Calculated properties

a-HfO2 (6.7 OH/nm²), reaction C4H12NOSi* + H* → C4H13NOSi at a full inhibitor layer of bis(dimethylamino)dimethylsilane (bound by SiMe2(NMe2)2 + H* → SiC4H12N* + C2H7N; 1.7 per nm²), 1.19 nm² cell / transition-state theory on optB88-vdW//r2SCAN+rVV10 (remark: r2SCAN+rVV10 missed its lab check on layers' densities and losses; one patch of a glass that a learned potential made) / Arrhenius E_a,fwd at 250 °C 0.99 eV / log10 of the forward rate constant in s⁻¹ at 250 °C 1.8 / log10 of the back-reaction rate constant in s⁻¹ at 250 °C 12.7 / activation energy from the local Arrhenius slope for gaseous product desorption at 250 °C 1.61 eV / 250 °C desorption rate constant of the gaseous product, as log10(k/s⁻¹) 4.7
gas-phase dissociation AlH(NEt2) → Al(NEt2) + H / ωB97M-V//ωB97X-D3(BJ) (remark: not checked against measurements) / BDE(0 K) 1.62 eV